Computed values

hybrid DFT (HSE06) gives Hf3WO8 (space group Immm) a heat of formation of -3.03 eV atom⁻¹.
DFT-PBEsol predicts that the V-Pd compound VPd (space group Pmma, #51) (+1.5% uniaxial strain along [100], other dimensions held) (remark: without LO-TO splitting) has a highest Γ-point phonon frequency of 240 cm-1.
optB88-vdW gives foordite (tin niobate) (remark: doubtful: it includes the strain energy of another functional's geometry) a heat of formation of -2.70 eV atom⁻¹.
r²SCAN+SOC predicts that the La-Ni-Sn compound La$_2$Ni$_3$Sn (space group P-6m2, #187) (on the lattice of La2Ni3Ge) has a calculated E$_g$ of 0.00 eV.
EAM (force field) gives hcp iron (remark: without LO-TO splitting) a highest Γ-point phonon frequency of 231 cm-1.
DFT (r2SCAN) predicts that ε-SnCu$_3$ (space group Pmmn, #59) (-1.2% biaxial strain in the (010) plane) has a largest Sn–ligand distance in the first coordination shell of 2.787 Å and an out-of-plane strain normal to (010) of 1.510 %.
SevenNet-l3i5 (machine-learned potential) predicts that KCaAs (potassium calcium arsenide) (space group P4/nmm, #129) has a bulk elastic modulus of 20 GPa.
PET-OMAD-S (machine-learned potential) predicts that Zn$_3$Ca$_3$S$_5$Se (space group P3m1, #156) has a heat of formation of -1.25 eV atom⁻¹.
DFT (r2SCAN) predicts that the Ti-Mo compound TiMo$_3$ (space group P4/mmm, #123) has an average volume per atom of 15.6 Å³/atom.
DFT-PBEsol predicts that ordered Sc$_{0.25}$In$_{0.5}$Al$_{0.25}$N (space group I-4, #82) has a m$_h$* (harmonic average over directions) of 3.613 mₑ, a polycrystalline shear modulus in the Voigt-Reuss-Hill approximation of 58.42 GPa, a Young's modulus (Voigt–Reuss–Hill average) of 155.5 GPa, a single-crystal elastic constant C11 of 195.3 GPa and a single-crystal elastic constant C12 of 131.0 GPa.
PET-OMAD-S (machine-learned potential) gives Ba2CaS3 (space group Immm) a polycrystalline shear modulus in the Voigt-Reuss-Hill approximation of 26.93 GPa, a Young's modulus (Voigt–Reuss–Hill average) of 67.62 GPa, a Poisson's ratio (Voigt–Reuss–Hill average) of 0.255, a polycrystalline longitudinal sound velocity of 4.551 km/s, a shear sound speed (polycrystalline) of 2.609 km/s and an elastic Debye temperature θ$_D$ of 281.7 K.
DFT (r2SCAN) predicts that Ga$_4$In$_2$N$_3$Sb$_3$ (space group P3m1, #156) (remark: without LO-TO splitting) has a highest Γ-point phonon frequency of 598 cm-1.
PET-OMAD-S (machine-learned potential) predicts that CdAg$_2$GeTe$_2$Se$_2$ (space group C2, #5) (-0.75% biaxial strain in the (100) plane) has an average volume per atom of 28.2 Å³/atom.
hybrid DFT (HSE06) predicts that BaCaGa (space group P4/nmm) has a DOS within ~0.2 eV of E$_F$ of 0.529 states/eV per atom, a polycrystalline shear modulus in the Voigt-Reuss-Hill approximation of 11.01 GPa, a Young's modulus (Voigt–Reuss–Hill average) of 27.88 GPa, a single-crystal elastic constant C11 of 37.73 GPa, a single-crystal elastic constant C12 of 12.21 GPa and a single-crystal elastic constant C13 of 12.27 GPa.
HSE12 gives the Ti-Al-Rh compound Ti$_2$AlRh (space group P4/mmm, #123) an average volume per atom of 14.9 Å³/atom.
DFT-PBEsol predicts that CaHgIn$_2$F$_{10}$ (calcium mercury indium fluoride) (space group P-1, #2) has a m$_e$* of 0.56 mₑ.